NiSnO2, sheet | DFT-PBE (remark: doubtful: the cell and its end members may not have kept one structure) | ΔE_mix vs. isostructural 2D SnO and 2D NiO -64.73 meV per atom
ScInGaN3(11-20) surface [P3m1], thickness t = 7.9 Å | PET-OMat-S+D3(BJ) (machine-learned potential) | surface formation energy 2.3 J/m2